Simulation summary

Task: estimate the r2SCAN, from the optical spectrum result for orthorhombic NaBa3O2 in Pmmn, no. 59 (wavelength: 633, thickness: 10).
Answer: plasma frequency of the conduction electrons 2.11 eV

Q: What does r2SCAN give for tetragonal Be2GeSiN4 in I-42m, no. 121 (temperature: 300)?
A: The c-axis lattice thermal conductivity at 300 K from the Boltzmann transport equation with r2SCAN is 82.03 W/(m·K).

Task: estimate the r2SCAN result for the orthorhombic CaMg2Rh(101) surface in Pnma, no. 62.
Answer: surface energy per unit area 0.85 J/m^2

Task: estimate the r2SCAN result for the (011) surface of NbO2 in P21/c.
Answer: E_vac − E_F 3.67 eV